First-principles data

* Y2ScAlN4 in I4/mmm: WC hole conductivity effective mass (directional harmonic mean) 0.353 m_0
* Al₄GaP₃As₂ in Imm2, #44, +2% equibiaxial strain in (001): PBE0@PBE calculated smallest direct gap 2.788 eV
* Ge₂STe in Cm, #8, -0.75% equibiaxial strain in (100): PBE0@PBE calculated smallest direct gap 1.199 eV
* Sn₄AsF₄Cl in Cm, #8, +2% equibiaxial strain in (010): rev-vdW-DF2 longest Sn bond length in the first coordination shell 2.953 Å, strain perpendicular to the (010) plane -1.037 %